Calculated properties

Ni8Ir2Ga [C2/m, monoclinic] by r2SCAN → 3d-projected local density of states at the Fermi level per eV per nickel atom 1.05, 5d-projected local density of states at the Fermi level per eV per iridium atom 1.02, 4s-projected local density of states at the Fermi level per eV per gallium atom 0.050, 4p-projected local density of states at the Fermi level per eV per gallium atom 0.17
AuSbTeO6 [P-31c] by r2SCAN → 5d-projected local density of states at the Fermi level per eV per gold atom 0.71, 5s-projected local density of states at the Fermi level per eV per antimony atom 0.006, 5p-projected local density of states at the Fermi level per eV per antimony atom 0.001, 5s-projected local density of states at the Fermi level per eV per tellurium atom 0.007, 5p-projected local density of states at the Fermi level per eV per tellurium atom 0.002, 2p-projected local density of states at the Fermi level per eV per oxygen atom 0.046
LaMgPtAl [Cmc21, orthorhombic] by r2SCAN → 5d-projected local density of states at the Fermi level per eV per lanthanum atom 0.70, 4f-projected local density of states at the Fermi level per eV per lanthanum atom 0.069, 5d-projected local density of states at the Fermi level per eV per platinum atom 0.11, 3p-projected local density of states at the Fermi level per eV per aluminum atom 0.35
KBeCrTe3 [Cmcm] by r²SCAN+rVV10 → 3d-projected local density of states at the Fermi level per eV per chromium atom 0.26, 5s-projected local density of states at the Fermi level per eV per tellurium atom 0.004, 5p-projected local density of states at the Fermi level per eV per tellurium atom 0.17
Sr2CaAlGe2 [Ibam] by r2SCAN → 4d-projected local density of states at the Fermi level per eV per strontium atom 0.49, 3d-projected local density of states at the Fermi level per eV per calcium atom 0.33, 3p-projected local density of states at the Fermi level per eV per aluminum atom 0.17, 4s-projected local density of states at the Fermi level per eV per germanium atom 0.022, 4p-projected local density of states at the Fermi level per eV per germanium atom 0.099
TmPd2Ge [Pnma] by r2SCAN → 5d-projected local density of states at the Fermi level per eV per thulium atom 0.35, 4d-projected local density of states at the Fermi level per eV per palladium atom 0.14, 4s-projected local density of states at the Fermi level per eV per germanium atom 0.016, 4p-projected local density of states at the Fermi level per eV per germanium atom 0.31
Ba6Rh2PtAu [R3, rhombohedral] by r2SCAN → 5d-projected local density of states at the Fermi level per eV per barium atom 0.66, 4d-projected local density of states at the Fermi level per eV per rhodium atom 0.22, 5d-projected local density of states at the Fermi level per eV per platinum atom 0.071, 5d-projected local density of states at the Fermi level per eV per gold atom 0.025
TaNb4Ir5 [P4/mmm] by r2SCAN → 5d-projected local density of states at the Fermi level per eV per tantalum atom 0.90, 4d-projected local density of states at the Fermi level per eV per niobium atom 0.91, 5d-projected local density of states at the Fermi level per eV per iridium atom 0.39
La3ScSi2 [Immm, orthorhombic] by r2SCAN → 5d-projected local density of states at the Fermi level per eV per lanthanum atom 0.78, 4f-projected local density of states at the Fermi level per eV per lanthanum atom 0.088, 3d-projected local density of states at the Fermi level per eV per scandium atom 1.04, 3p-projected local density of states at the Fermi level per eV per silicon atom 0.18
Th2CoNiSi4 [Amm2, orthorhombic] by r2SCAN → 6d-projected local density of states at the Fermi level per eV per thorium atom 0.26, 5f-projected local density of states at the Fermi level per eV per thorium atom 0.18, 3d-projected local density of states at the Fermi level per eV per cobalt atom 0.46, 3d-projected local density of states at the Fermi level per eV per nickel atom 0.21, 3p-projected local density of states at the Fermi level per eV per silicon atom 0.13
La6FeBi2 [P-62m, hexagonal] by r²SCAN+rVV10 → 5d-projected local density of states at the Fermi level per eV per lanthanum atom 1.35, 4f-projected local density of states at the Fermi level per eV per lanthanum atom 0.14, 3d-projected local density of states at the Fermi level per eV per iron atom 0.75, 6s-projected local density of states at the Fermi level per eV per bismuth atom 0.030, 6p-projected local density of states at the Fermi level per eV per bismuth atom 0.20
NdMg5Ni [Cmcm] by r2SCAN → 5d-projected local density of states at the Fermi level per eV per neodymium atom 0.91, 3d-projected local density of states at the Fermi level per eV per nickel atom 0.34
TiFe4Ni15 [P4/mmm, tetragonal] by r2SCAN → 3d-projected local density of states at the Fermi level per eV per titanium atom 0.34, 3d-projected local density of states at the Fermi level per eV per iron atom 0.25, 3d-projected local density of states at the Fermi level per eV per nickel atom 0.61
Mn2Pd5Sb [Pbam, orthorhombic] by r2SCAN → 3d-projected local density of states at the Fermi level per eV per manganese atom 0.12, 4d-projected local density of states at the Fermi level per eV per palladium atom 0.28, 5s-projected local density of states at the Fermi level per eV per antimony atom 0.12, 5p-projected local density of states at the Fermi level per eV per antimony atom 0.47
FeNi4Rh [P6/mmm, hexagonal] by r2SCAN → 3d-projected local density of states at the Fermi level per eV per iron atom 0.27, 3d-projected local density of states at the Fermi level per eV per nickel atom 0.72, 4d-projected local density of states at the Fermi level per eV per rhodium atom 0.32
CuMg4O5 [I4/mmm] by r²SCAN+U → 3d-projected local density of states at the Fermi level per eV per copper atom 0.36, 2p-projected local density of states at the Fermi level per eV per oxygen atom 0.040